First-principles data

amorphous InGaZnO4 (cooled at 270 K/ps), O atom (bonded to 2 In and 1 Ga; 3.07 Å from the defect) at an O vacancy holding two H (charge 0; as two H on metals; the missing O was bonded to 2 In and 1 Ga; nearest metals Ga at 1.8 Å, In at 2.3 Å, Zn at 2.8 Å, In at 2.9 Å and Zn at 3.5 Å) / r2SCAN meta-GGA (remark: such values missed their lab check; a learned potential made the glass; includes a lasting rearrangement of the glass) / ¹⁷O quadrupolar coupling constant C_Q 5.72 MHz / quadrupolar asymmetry 0.24
bond scission of adsorbed CCHCHCHCCC that gives CCCHCHCCC* and H* on molybdenum (110) / RPBE//rev-vdW-DF2 (remark: not checked against measurements) / reaction energy with each species adsorbed separately -0.45 eV
cubic BAs (space group F-43m), interstitial Zn, charge +2 / HSE06 (partly with r2SCAN force constants) + T-matrix (remark: not checked against measurements) / frequency of resonant phonon scattering 3.7 THz
amorphous In-Ga-Zn-O (In:Ga:Zn = 4:2:3), Ga atom (bonded to 5 O at 1.86 to 2.00 Å), sample 4, generated by quenching, no defect introduced / HSE06 on r2SCAN geometries (remark: such values missed their lab check; a learned potential made the glass) / ⁷¹Ga quadrupole coupling constant (C_Q) 7.7 MHz
gas-phase dissociative ionization e⁻ + GaH(NMe2) → GaH + NMe2⁺ + 2 e⁻ / r2SCAN-D4//ωB97X-D3(BJ) (remark: not checked against measurements; a ground state's spin is unsure; the ion is taken intact, though it has a lower isomer) / 0 K thermochemical limit for the reaction 10.31 eV
Ge(110), with one H on each top Ge atom, etch step (*Ge)(*GeH)2GeF + HF(g) → (*Ge)(*GeH)GeF2 + *GeH2 (HF breaking the Ge-Ge chain bond), 1.36 nm² cell / r2SCAN+rVV10 (remark: its k-points omit Γ, so the gap may be too wide) / calculated band gap of the thin slab before the reaction step, including surface states 2.13 eV / calculated band gap of the thin slab at the transition state, including surface states 1.80 eV / calculated Eg of the thin slab with adsorbed products, surface states included 2.05 eV
MgF2(110) slab, ligand transfer F* + Hhfac → hfac* + HF, which hands hfac to a top Mg atom (originally bonded to 5 F), surface unit cell of 1.58 nm² / ωB97M-V//r2SCAN+rVV10 (remark: r2SCAN+rVV10 missed its lab check on barriers; a lower path may exist; the products lie above the transition state; the saddle covers only part of the step) / activation barrier from the start of the path 0.40 eV / energy of the transition state relative to the isolated reactants -0.95 eV
bare Si(100), with buckled dimers (p(2×2)), surface Si atom (bonded to 3 Si, and to N of the adsorbate; 0.4 Å below the adsorbate-free surface's top heavy atom) beside intact adsorbed HNEtMe, coverage 0.85 per nm² / r2SCAN ΔSCF on r2SCAN+rVV10 geometries / binding energy Eb of the silicon 2p3/2 level with respect to the vacuum level of the surface without adsorbates (calibrated to one measured line) 104.94 eV / ΔBE(Si 2p3/2) vs. the substrate peak 0.70 eV / initial-state contribution to the Si 2p3/2 core-level shift relative to the substrate peak 0.57 eV / final-state term of ΔEB(Si 2p3/2) relative to the substrate peak 0.13 eV
orthorhombic Ni2Si (space group Pnma, orthorhombic), Si_i center, Si-Si dumbbell on the Si site, approximately along ⟨201⟩ / r2SCAN meta-GGA / relaxation volume in a 144-site supercell 19.0 Å3
H_i point defect near the interface of a-Al2O3 on a-InGa3Zn2O8, 0.6 Å inside a-Al2O3 from interface 1, O coordination number 1 (q = +1) and 2 (q = -1) / HSE06 hybrid DFT (remark: one site in one model) / net spin moment of the cell at charge +1 0.00 μ_B / shortest bond distance from the H atom, to a neighbouring O, charge state +1 0.971 angstrom / IAO charge of the H atom, charge state +1 0.38 e
cyclo[C(CHC)CCCHCH] surface species on rhodium (211) / optB88-vdW//rev-vdW-DF2 (remark: the same calculation in rev-vdW-DF2 missed its lab check) / energy of formation from CH4(g) and H2(g) 7.50 eV
hexagonal Ru (space group P63/mmc, hexagonal), [0001]-oriented step edge on the (10-10) face, no reconstruction, monolayer-high / r2SCAN+rVV10 on rescaled PBEsol geometries (remark: not checked against measurements; run without spin, though a magnetic state lies lower; fitted to a few narrow terraces) / inverse-square step repulsion constant A (A/w² contribution to the step energy per length at separation w) 296 meV Å
native oxide of molybdenum, modeled as amorphous MoO3 with 4.1 OH per nm², reaction [C6H6N]* + MoO2Cl2 → Cl* + [C6H6N]MoO2Cl at a full inhibitor layer of aniline (bound by aniline + OH* → C6H6N* + H2O; 2.7 per nm²), surface cell area 1.46 nm², p = 10 Pa / transition-state theory on rev-vdW-DF2//r2SCAN+rVV10 (remark: not checked against measurements; an unconfirmed saddle; one patch of a glass that a learned potential made; with estimated vibrations) / log10(net TOF / s⁻¹) at 250 °C, without competing reactions -6.6 / log10(net TOF / s⁻¹) at 400 °C, without competing reactions -5.3 / log10(net TOF / s⁻¹) at 550 °C, without competing reactions -4.5
clean m-ZrO2(-111), reaction Zr* + TiF4(g) → [1 Ti in Zr's place]* + ZrF4(g) at a top Zr atom (originally bonded to 6 O), surface unit cell of 1.33 nm² / ωB97M-V//r2SCAN+rVV10 (remark: not checked against measurements) / reaction energy for the conversion step 0.88 eV
clean c-TaN(100) with a distorted structure, C atom (bonded to 3 H and N; one of 2 alike) of intact adsorbed SiMe3(NMe2), surface coverage 0.65 nm⁻² / PBEsol ΔSCF on r2SCAN+rVV10 geometries (remark: not checked against measurements; the thin slab distorts; the surface is metastable, as it has a lower form; the slab is probably too thin, so it may be 0.4 eV off; at best metastable, as a reacted form is lower; the hole is probably overscreened in this small cell) / C 1s core-level shift vs. C bound to 3 H and N in gas-phase DMATMS after adding the work function of the adsorbate-free surface -0.93 eV
baddeleyite-type HfO2, V_O center, at the O site with 3 Hf neighbors (average distance 2.08 Å), spin moment 0 μB in the +2 charge state and 1 μB in the +1 charge state / r2SCAN meta-GGA (remark: the host also self-traps holes; such energies were too low in their lab check) / classical (Franck-Condon) emission energy for radiative hole capture at charge +1 1.65 eV / vertical photoionisation energy for hole release from charge state +2 4.03 eV
gas-phase ion-pair formation e⁻ + NHEt → MeCH=NH⁺ + H⁻ + e⁻, parent molecule: ethylaminyl radical / r2SCAN-D4//ωB97X-D3(BJ) (remark: not checked against measurements) / 0 K thermochemical limit for the reaction 9.76 eV
gaseous tetrakis(diethylamido)titanium (Ti(NEt2)4), C atom (bonded to 3 H and C; one of 8 alike), gas phase, single molecule / PBEsol ΔSCF on r2SCAN+rVV10 geometries / C 1s BE (vs. E_vac, one-point calibration to experiment) 289.97 eV / C 1s XPS peak shift in binding energy, referenced to C with 4 bonded H neighbours in CH4 vapour -0.87 eV
amorphous oxide of Ga and Zn in the atomic ratio 1:1, metal with a share of the trapped electrons at interstitial H (charge -1; with two electrons trapped on metals) / r2SCAN meta-GGA (remark: such values missed their lab check; a learned potential made the glass; some sites may ionize in a larger cell; most sites include a lasting rearrangement of the glass; most sites are probably less stable than at charge +1) / average magnitude of C_Q(⁶⁷Zn) over 10 such Zn sites 21.5 MHz / minimum absolute nuclear quadrupole coupling constant C_Q of zinc-67 among 10 sites where that atom is zinc 12.8 MHz / largest absolute ⁶⁷Zn quadrupole coupling constant C_Q among 10 sites occupied by Zn 40.0 MHz / ⁶⁷Zn NQCC (C_Q) magnitude scatter (1σ, N = 10 Zn sites) 8.7 MHz / magnitude of the ⁷¹Ga quadrupole coupling constant C_Q, averaged over 6 sites where the metal is Ga 25.3 MHz / ⁷¹Ga QCC magnitude (C_Q), min. of 6 sites where the metal is Ga 19.4 MHz
amorphous oxide of Ga and Zn in the atomic ratio 1:5, Zn atom (neighbours O at 1.94, 1.95, 1.98 and 1.99 Å; nearest metal Ga at 3.03 Å; 4.55 Å from the defect) at an O vacancy (charge +1; the missing O was bonded to 1 Ga and 2 Zn; nearest metals Ga at 1.8 Å, Zn at 2.0 Å, Zn at 2.7 Å, Zn at 2.8 Å and Zn at 2.8 Å) / r2SCAN meta-GGA (remark: not checked against measurements; a learned potential made the glass; the isotropic part lacks core polarization; this form is never the stable one in HSE06) / A_iso(⁶⁷Zn) 8.1 MHz / ⁶⁷Zn HFC tensor principal value of least magnitude 7.2 MHz / intermediate-magnitude ⁶⁷Zn A-tensor principal component 7.9 MHz / ⁶⁷Zn hyperfine principal value (largest in magnitude) 9.2 MHz
amorphous In-Ga-Zn-O (In:Ga:Zn = 1:4:1), O atom (bonded to 3 Ga; to 4 Ga without the defect; 2.56 Å from the defect) at an O vacancy (charge +2; the missing O was bonded to 2 In and 1 Ga; nearest metals Ga at 2.2 Å, In at 2.5 Å, In at 2.6 Å, Ga at 3.1 Å and In at 3.4 Å) / HSE06 on r2SCAN geometries (remark: such values missed their lab check; a learned potential made the glass) / ¹⁷O quadrupolar coupling constant C_Q 5.45 MHz
isolated Mo atom on free-standing monolayer h-BN with a tetravacancy (one N and its 3 neighbours removed) whose 6 rim sites are occupied by O / RPBE on r2SCAN+rVV10 geometries (remark: the same calculation in r2SCAN+rVV10 missed its lab check) / binding strength at the deepest site, measured from the isolated atom (positive if bound) -0.19 eV / energy at the most stable site relative to an adatom on the pristine sheet 0.06 eV
Cu (space group Fm-3m), under a constant hydrostatic pressure of 4 GPa, in tension along [111], other stresses relaxed, stress and strain counted from the hydrostatic state / GGA-PBEsol / true tensile stress at 1% strain 2.54 GPa / true tensile stress at 2.5% strain 6.17 GPa / true tensile stress at 5% strain 11.6 GPa / true tensile stress at 7.5% strain 16.3 GPa / true tensile stress at 10% strain 20.2 GPa
an isolated pair of neutral B and Mo atoms, lowest electronic state found, relative to the separate atoms / scalar-relativistic LDA (remark: not checked against measurements) / interaction energy at a separation of 0.125 Å 9723.6 eV / interaction energy at a separation of 0.15 Å 7022.7 eV / interaction energy at a separation of 0.2 Å 4107.4 eV / interaction energy at a separation of 0.25 Å 2662.0 eV / interaction energy at a separation of 0.3 Å 1787.9 eV / interaction energy at a separation of 0.35 Å 1224.6 eV